Computed values

monoclinic Hf₂IrGa₃ (Cm, No. 8) / r2SCAN meta-GGA / Hf 5d projected DOS at the Fermi level (states/eV per Hf atom) 0.73 / Ir 5d projected DOS at the Fermi level (states/eV per Ir atom) 0.50 / Ga 4s projected DOS at the Fermi level (states/eV per Ga atom) 0.027 / Ga 4p projected DOS at the Fermi level (states/eV per Ga atom) 0.17
BaSc2P2 (I4/mmm) / r2SCAN+rVV10 / Ba 5d projected DOS at the Fermi level (states/eV per Ba atom) 0.29 / Sc 3d projected DOS at the Fermi level (states/eV per Sc atom) 0.71 / P 3p projected DOS at the Fermi level (states/eV per P atom) 0.044
orthorhombic PdCu₆Zn₂ (Immm, No. 71) / r2SCAN meta-GGA / Pd 4d projected DOS at the Fermi level (states/eV per Pd atom) 0.30 / Cu 3d projected DOS at the Fermi level (states/eV per Cu atom) 0.10 / Zn 3d projected DOS at the Fermi level (states/eV per Zn atom) 0.007
Hf3RhZn2 (P4/mmm) / r2SCAN meta-GGA / Hf 5d projected DOS at the Fermi level (states/eV per Hf atom) 0.48 / Rh 4d projected DOS at the Fermi level (states/eV per Rh atom) 0.43 / Zn 3d projected DOS at the Fermi level (states/eV per Zn atom) 0.009